First-principles data

Si(110), with one H on each top Si atom, then modified (H replaced by F: 0.8 per nm²), recoil ejection of SiF from the surface, kick along the outward normal to the group SiF as a whole, which has 3 Si-Si bonds to the surface and whose Si lies 1.31 Å below the highest atom, 1.25 nm² cell at 0 K, one trajectory after a recoil of 10.1 eV by r2SCAN molecular dynamics -> magnetisation integrated within the SiF group's atomic spheres at t = 93.6 fs 0.14 μ_B, magnetisation integrated within the SiF group's atomic spheres at t = 120.6 fs 0.29 μ_B